DFT results

formula & symmetry & case & method & enthalpy of formation [eV per atom] \\
\hline
Ca₁₀V₆O₂₅ & P3̄ & ISPIN = 1 & r²SCAN & -3.07 \\